W2MoSi6 in Fmmm / rMS-RPBEl / D(E) averaged from about 0.2 eV below to about 0.2 eV above EF 0.072 states/eV per atom